First-principles data

When a surface Hf atom (bonded to 5 O, and to O of the adsorbate; 1.4 Å below the adsorbate-free surface's top heavy atom) beside reacted atomic O (turned into H2NO (with NH2 from the slab, on Hf)) on aminated monoclinic HfO2(001), with 3.8 bridging NH2 and 3.8 bridging OH per nm² (coverage 0.95 per nm²) is calculated with HSE06 ΔSCF on r²SCAN+rVV10 geometries (remark: its lab check passed, but had no case like this; the surface is metastable, as it has a lower form; its calibration, in a metal, may not carry over; other products may be lower; less sure for a transition metal in a compound), the BE(Hf 4f7/2) relative to E_vac of the surface prior to adsorption (single-line experimental calibration) is 20.65 eV.